First-principles data

compound & symmetry & functional & calculated electronic band gap [eV] \\
\hline
tetragonal MnZnSn2As4 & I-4 & r²SCAN & 0.49 \\